DFT results

an intermediate minimum on the potential energy surface for the gas-phase ligand exchange WH(O)₂Cl + BH₃ → WH₂(O)₂ + BH₂Cl (spin multiplicity 1, containing both the breaking and the forming bonds) was studied in ωB97M-V//ωB97X-D3(BJ) (remark: not checked against measurements), where its H(298 K) − ΣH(free reactants, 298 K) equals -71.5 kJ/mol. An O atom (bonded to 2 Ga; to 1 In and 2 Ga without the defect; 3.98 Å from the defect) at an O vacancy (charge +2; the missing O was bonded to 1 In and 2 Ga; nearest metals Ga at 1.9 Å, In at 2.2 Å, Ga at 2.3 Å, Ga at 3.2 Å and Ga at 3.3 Å) in In-Ga-O in the amorphous phase (In:Ga at. ratio 1:5) was studied in r²SCAN (remark: not checked against measurements; a learned potential made the glass; without the cell's charged background, about 0.2 eV higher per unit of positive charge; with the core hole its sign may differ), where its initial-state contribution to the O 1s binding energy shift from the average over O atoms in the defect-free film equals -0.29 eV and its O 1s binding energy shift without final-state effects, relative to the same atom in the absence of the defect equals -0.02 eV. Diffusion of interstitial Ge in RhSi [Pnma] (lattice constants ordered as b < a < c) was studied in r²SCAN, where its net atomic charge of Ge from Bader analysis, lowest-energy state equals 0.27 e, its magnetic moment of the germanium atom in the minimum-energy configuration equals 0 μB, its ΔV_rel (ground state) equals 17.9 Å^3, its shortest Ge–Si interatomic distance in the most stable configuration equals 2.39 Å and its shortest Ge–Rh interatomic distance in the most stable configuration equals 2.40 Å. Within r²SCAN, Sb(V) in V₂AlC [P6₃/mmc] (remark: not checked against measurements) is found to have a solution energy of Sb relative to bulk Sb and bulk V of 5.43 eV.